Within band alignment in G0W0 (on r2SCAN's bands), the (010) Mg1 Se3 Zn2 surface (Cc) (against: ZnSe) is found to have an IP (G0W0) of 7.19 eV, a G0W0 electron affinity of 3.87 eV, a G₀W₀ CBO vs. ZnSe of 0.17 eV, a one-shot GW hole barrier ΔE<sub>v</sub> from ZnSe of 0.33 eV and a minimum carrier injection barrier from ZnSe in G0W0 of 0.17 eV.
HfTi2O6 (C2/m) was studied in DD-r2SCANH with spin-orbit coupling, where its calculated energy gap equals 5.18 eV.
Within r2SCAN, cassiterite (SnO<sub>2</sub>) is found to have a density of 6.90 g/cm³, an energy relative to the most stable decomposition products of -514 meV atom⁻¹ and an E<sub>coh</sub> of 4.85 eV/atom. Experiment gives SnO2 (P42/mnm) a density of 6.8 g/cm³ (cassiterite (rutile type)) and a cohesive energy of 4.77 eV per atom (tetragonal, atomization enthalpy at 298 K, thermochemical cycle).
Within r2SCAN, Al12 Mg1 O24 Se2 Sr7 (R3m) is found to have a net spin moment of 0.00 μB per atom.